{"formula": "SiH3CH3 adsorbed on Si-terminated C49-TiSi2(021) (axes a < c < b)", "xc": "optB88-vdW//rev-vdW-DF2", "remark": "the same calculation in rev-vdW-DF2 missed its lab check on binding energies", "G_ads (harmonic), 10 Pa, 200 °C [eV]": 0.77, "G_ads (harmonic), 10 Pa, 300 °C [eV]": 0.99, "G_ads (harmonic), 10 Pa, 400 °C [eV]": 1.21}
{"formula": "cyclo[C(CH3)CH2CH2CH2CH]* on Ru(0001)", "xc": "r²SCAN+rVV10//rev-vdW-DF2", "remark": "the same calculation in rev-vdW-DF2 missed its lab check on binding energies", "G_ads (harmonic), 10 Pa, 200 °C [eV]": -0.58, "G_ads (harmonic), 10 Pa, 300 °C [eV]": -0.29, "G_ads (harmonic), 10 Pa, 400 °C [eV]": 0.00}
{"formula": "CH4 adsorbate on Mo(111)", "xc": "optB88-vdW//rev-vdW-DF2", "remark": "the same calculation in rev-vdW-DF2 missed its lab check on binding energies", "G_ads (harmonic), 10 Pa, 200 °C [eV]": 0.64, "G_ads (harmonic), 10 Pa, 300 °C [eV]": 0.80, "G_ads (harmonic), 10 Pa, 400 °C [eV]": 0.96}
{"formula": "AlH2Br adsorbed on Al-terminated Al3Ti(110)", "xc": "optB88-vdW//rev-vdW-DF2", "remark": "the same calculation in rev-vdW-DF2 missed its lab check on binding energies", "G_ads (harmonic), 10 Pa, 200 °C [eV]": -0.58, "G_ads (harmonic), 10 Pa, 300 °C [eV]": -0.31, "G_ads (harmonic), 10 Pa, 400 °C [eV]": -0.05}
{"formula": "cod adsorbed on Ir(211)", "case": "cod: 1,5-cyclooctadiene", "xc": "r²SCAN+rVV10//rev-vdW-DF2", "remark": "the same calculation in rev-vdW-DF2 missed its lab check on binding energies", "G_ads (harmonic), 10 Pa, 200 °C [eV]": -2.34, "G_ads (harmonic), 10 Pa, 300 °C [eV]": -2.04, "G_ads (harmonic), 10 Pa, 400 °C [eV]": -1.75}
{"formula": "SiH2Br2/Mo3Si(110) (Si-terminated)", "xc": "optB88-vdW//rev-vdW-DF2", "remark": "the same calculation in rev-vdW-DF2 missed its lab check on binding energies; some starts fell apart, so it may be short-lived", "G_ads (harmonic), 10 Pa, 200 °C [eV]": -0.27, "G_ads (harmonic), 10 Pa, 300 °C [eV]": 0.00, "G_ads (harmonic), 10 Pa, 400 °C [eV]": 0.26}
{"formula": "Si3H8/NiSi(111) with mixed Ni/Si termination", "xc": "r²SCAN+rVV10//rev-vdW-DF2", "remark": "the same calculation in rev-vdW-DF2 missed its lab check on binding energies; some starts fell apart, so it may be short-lived", "G_ads (harmonic), 10 Pa, 200 °C [eV]": 0.59, "G_ads (harmonic), 10 Pa, 300 °C [eV]": 0.84, "G_ads (harmonic), 10 Pa, 400 °C [eV]": 1.09}
{"formula": "CH3CHNCH3 adsorbed on Sc/Si-terminated ScSi(010) (axes c < a < b)", "xc": "r²SCAN+rVV10//rev-vdW-DF2", "remark": "the same calculation in rev-vdW-DF2 missed its lab check on binding energies; the program warned about an electronic state", "G_ads (harmonic), 10 Pa, 200 °C [eV]": -0.39, "G_ads (harmonic), 10 Pa, 300 °C [eV]": -0.13, "G_ads (harmonic), 10 Pa, 400 °C [eV]": 0.14}
{"formula": "AlClI2/IrAl(110) with mixed Al/Ir termination", "xc": "optB88-vdW//rev-vdW-DF2", "remark": "the same calculation in rev-vdW-DF2 missed its lab check on binding energies", "G_ads (harmonic), 10 Pa, 200 °C [eV]": -1.77, "G_ads (harmonic), 10 Pa, 300 °C [eV]": -1.50, "G_ads (harmonic), 10 Pa, 400 °C [eV]": -1.23}
{"formula": "Ni(CH2CHCH2)2/δ-Ni2Si(100) (Ni-terminated, axes b < a < c)", "xc": "optB88-vdW//rev-vdW-DF2", "remark": "the same calculation in rev-vdW-DF2 missed its lab check on binding energies", "G_ads (harmonic), 10 Pa, 200 °C [eV]": -1.35, "G_ads (harmonic), 10 Pa, 300 °C [eV]": -1.06, "G_ads (harmonic), 10 Pa, 400 °C [eV]": -0.78}
{"formula": "EtCpH adsorbed on Si-terminated NiSi2(111)", "case": "EtCpH: 1-ethylcyclopentadiene", "xc": "r²SCAN+rVV10//rev-vdW-DF2", "remark": "the same calculation in rev-vdW-DF2 missed its lab check on binding energies", "G_ads (harmonic), 10 Pa, 200 °C [eV]": -0.16, "G_ads (harmonic), 10 Pa, 300 °C [eV]": 0.13, "G_ads (harmonic), 10 Pa, 400 °C [eV]": 0.43}
{"formula": "SiCl3CH3 on Si-terminated HfSi(210) (b < c < a setting)", "xc": "optB88-vdW//rev-vdW-DF2", "remark": "the same calculation in rev-vdW-DF2 missed its lab check on binding energies", "G_ads (harmonic), 10 Pa, 200 °C [eV]": 0.43, "G_ads (harmonic), 10 Pa, 300 °C [eV]": 0.67, "G_ads (harmonic), 10 Pa, 400 °C [eV]": 0.91}
{"formula": "Sc(MeCp)3 adsorbed on Al/Sc-terminated Al3Sc(111)", "xc": "r²SCAN+rVV10//rev-vdW-DF2", "remark": "the same calculation in rev-vdW-DF2 missed its lab check on binding energies", "G_ads (harmonic), 10 Pa, 200 °C [eV]": -0.14, "G_ads (harmonic), 10 Pa, 300 °C [eV]": 0.17, "G_ads (harmonic), 10 Pa, 400 °C [eV]": 0.47}
{"formula": "CH3CH2CH2CH3/NiAl(110) with mixed Al/Ni termination", "xc": "optB88-vdW//rev-vdW-DF2", "remark": "the same calculation in rev-vdW-DF2 missed its lab check on binding energies", "G_ads (harmonic), 10 Pa, 200 °C [eV]": 0.67, "G_ads (harmonic), 10 Pa, 300 °C [eV]": 0.89, "G_ads (harmonic), 10 Pa, 400 °C [eV]": 1.11}
{"formula": "Rh(EtCp)(chd) adsorbed on Rh(211)", "case": "chd: 1,3-cyclohexadiene", "xc": "optB88-vdW//rev-vdW-DF2", "remark": "the same calculation in rev-vdW-DF2 missed its lab check on binding energies", "G_ads (harmonic), 10 Pa, 200 °C [eV]": -2.23, "G_ads (harmonic), 10 Pa, 300 °C [eV]": -1.93, "G_ads (harmonic), 10 Pa, 400 °C [eV]": -1.63}
{"formula": "HCN/RuAl(100) (Al-terminated)", "xc": "optB88-vdW//rev-vdW-DF2", "remark": "the same calculation in rev-vdW-DF2 missed its lab check on binding energies", "G_ads (harmonic), 10 Pa, 200 °C [eV]": -0.23, "G_ads (harmonic), 10 Pa, 300 °C [eV]": 0.04, "G_ads (harmonic), 10 Pa, 400 °C [eV]": 0.30}
{"formula": "Al(CH3)3 adsorbed on Al-terminated γ-TiAl(110)", "xc": "r²SCAN+rVV10//rev-vdW-DF2", "remark": "the same calculation in rev-vdW-DF2 missed its lab check on binding energies; some starts fell apart, so it may be short-lived; the slab's lower magnetic state isn't used", "G_ads (harmonic), 10 Pa, 200 °C [eV]": 0.16, "G_ads (harmonic), 10 Pa, 300 °C [eV]": 0.44, "G_ads (harmonic), 10 Pa, 400 °C [eV]": 0.71}
{"formula": "atomic I adsorbed on Si-terminated ZrSi2(021) (axes c < a < b)", "xc": "r²SCAN+rVV10//rev-vdW-DF2", "remark": "the same calculation in rev-vdW-DF2 missed its lab check on binding energies", "G_ads (harmonic), 10 Pa, 200 °C [eV]": -2.11, "G_ads (harmonic), 10 Pa, 300 °C [eV]": -1.90, "G_ads (harmonic), 10 Pa, 400 °C [eV]": -1.69}
{"formula": "SiCl2F2/CoSi2(111) (Si-terminated)", "xc": "optB88-vdW//rev-vdW-DF2", "remark": "the same calculation in rev-vdW-DF2 missed its lab check on binding energies", "G_ads (harmonic), 10 Pa, 200 °C [eV]": 0.79, "G_ads (harmonic), 10 Pa, 300 °C [eV]": 1.02, "G_ads (harmonic), 10 Pa, 400 °C [eV]": 1.26}
{"formula": "AlF/Al3Ta(110) (Al-terminated)", "xc": "optB88-vdW//rev-vdW-DF2", "remark": "the same calculation in rev-vdW-DF2 missed its lab check on binding energies", "G_ads (harmonic), 10 Pa, 200 °C [eV]": -0.08, "G_ads (harmonic), 10 Pa, 300 °C [eV]": 0.14, "G_ads (harmonic), 10 Pa, 400 °C [eV]": 0.36}
{"formula": "Si(CH3)3(OC(CH3)(CHC(CH3)(O)))/Co(0001)", "xc": "r²SCAN+rVV10//rev-vdW-DF2", "remark": "the same calculation in rev-vdW-DF2 missed its lab check on binding energies", "G_ads (harmonic), 10 Pa, 200 °C [eV]": -0.68, "G_ads (harmonic), 10 Pa, 300 °C [eV]": -0.33, "G_ads (harmonic), 10 Pa, 400 °C [eV]": 0.01}
{"formula": "atomic I adsorbed on Si-terminated MnP-type RhSi(011) (axes b < a < c)", "xc": "rev-vdW-DF2", "remark": "this method missed its lab check on binding energies", "G_ads (harmonic), 10 Pa, 200 °C [eV]": -1.58, "G_ads (harmonic), 10 Pa, 300 °C [eV]": -1.38, "G_ads (harmonic), 10 Pa, 400 °C [eV]": -1.17}
{"formula": "cyclo[CH2CH2CH2CH2CH2] adsorbed on Ni(111)", "xc": "optB88-vdW//rev-vdW-DF2", "remark": "the same calculation in rev-vdW-DF2 missed its lab check on binding energies", "G_ads (harmonic), 10 Pa, 200 °C [eV]": 0.50, "G_ads (harmonic), 10 Pa, 300 °C [eV]": 0.73, "G_ads (harmonic), 10 Pa, 400 °C [eV]": 0.96}
{"formula": "SiF3I/TaSi2(10-12) (Si-terminated)", "xc": "optB88-vdW//rev-vdW-DF2", "remark": "the same calculation in rev-vdW-DF2 missed its lab check on binding energies", "G_ads (harmonic), 10 Pa, 200 °C [eV]": 0.79, "G_ads (harmonic), 10 Pa, 300 °C [eV]": 1.03, "G_ads (harmonic), 10 Pa, 400 °C [eV]": 1.27}